Simulation summary

compound; space group; case; functional; remark; result
clean TiN(100); -; "Ti atom (in Cl3Ti; bonded to 3 Cl, and to N and Ti of the surface) of the adsorbed product of the step TiCl4 → TiCl3* + Cl*, adsorbed at a surface density of 0.86 × 10¹⁴ per cm²"; RPBE ΔSCF on r²SCAN+rVV10 geometries; "its lab check passed, but had no case like this; not fully relaxed in its magnetic state; the product may have lower forms; less sure for a transition metal in a compound"; ΔE_B(Ti 2p3/2) relative to the substrate line -0.62 eV
orthorhombic Hf1 O2; Pca2_1; pair made of hafnium-site silicon and hafnium-site magnesium, charge -1, spin 1/2, about C1 symmetry, nucleus: Hf with 7 O at 2.09 to 2.22 Å, 3.58 Å from the atom with the most spin; HSE06; "this charge is never the stable one; the electron may be partly the host's own"; local spin population from Voronoi analysis 0.000 electrons
silicon (100) surface in the 2×1 reconstruction with one fluorine atom at each end of every dimer; -; etch step (*Si)2(*SiF)SiF + H2O(g) → (*Si)2SiF(OH) + *SiHF (H2O breaking the Si-Si dimer bond), 1.18 nm² surface cell; transition-state theory on HSE06-D3(BJ)//r²SCAN+rVV10; r2SCAN+rVV10 missed its lab check on barriers; "log10 k (k in s⁻¹, reaction from the adsorbed state, 25 °C) -7.2; log10 k (k in s⁻¹, reaction from the adsorbed state, 250 °C) 1.1; log10 k (k in s⁻¹, reaction from the adsorbed state, 600 °C) 5.5"
N DB with two Si back bonds near the Si3N4/Al0.25Ga0.75N interfaces on the polar faces; -; 4.8 Å into the amorphous Si3N4 from interface 2, the N face, (000-1), of Al0.25Ga0.75N against Si3N4, total charge 0, reaction: N-H + H′2 → N-H′ + HH′; r²SCAN+rVV10; "one path at one site in one model; not checked against measurements"; energy of the final state relative to the initial state 0.00 eV
bare anatase-phase TiO2 (101) substrate; -; "surface Ti atom (bonded to 5 O, and to Cl of the adsorbate; 0.8 Å below the adsorbate-free surface's top heavy atom; one of 2 alike) beside intact adsorbed SiHCl3, adsorbed at a surface density of 0.86 × 10¹⁴ per cm²"; PBEsol ΔSCF on r²SCAN+rVV10 geometries; "its lab check passed, but had no case like this; its calibration, in a metal, may not carry over; at best metastable, as a reacted form is lower; less sure for a transition metal in a compound"; Ti 2p3/2 BE (vs. E_vac of the adsorbate-free surface, one-point calibration to experiment) 462.87 eV
polar orthorhombic (Pca21) Hf0.75Zr0.25O2 with Ba on 3.12% of the cation sites and compensating vacancies on 1.56% of the O sites; -; stress-free, one quasi-random Hf23Zr8BaO63 cell, uniform polarization reversal with oxygen crossing the cation planes, through Pbcm; r²SCAN+rVV10; "this method missed its lab check; real films switch at far lower fields"; "intrinsic switching field from the maximum slope of the energy path, forward 17.9 MV/cm; E_c,int from the path's maximum slope, backward direction 17.0 MV/cm"
amorphous Al2O3 slab bearing 7.2 OH per square nanometer of surface; -; band of the symmetric Al-O stretch of OH bonded to two Al (one mode per cell), cell area 1.1 nm²; PBEsol; "not checked against measurements; one small patch, and a learned potential made the glass; less sure, as it couples to atoms that were held; rough, from few k-points"; in-plane IR intensity per cell (x + y) 39 km/mol
4H-SiC; P6_3mc; pair made of silicon on the carbon site and silicon-site aluminum, global-minimum configuration found for each charge state; r2SCAN; not checked against measurements; "relaxation volume in charge state +1 with the Fermi level at the valence band maximum 15.4 Å^3; defect relaxation volume in charge state +1 at E_F = E_CBM 15.7 Å^3; change in formation energy per unit tensile biaxial strain in the (001) plane for charge state +1 with the Fermi level at the valence band maximum -653 meV/%; formation energy change per unit tensile strain under [100] uniaxial stress, q = +1, E_F at the valence band maximum -261 meV/%"